First-principles data

| compound | symmetry | functional | remark | ΔH_mix relative to TlAsF4 (C2) and TlPF4 (C2) [meV per atom] |
|---|---|---|---|---|
| Tl2AsPF8 | C2 | SCAN+rVV10 | doubtful: it includes the strain energy of another functional's geometry | 4.052 |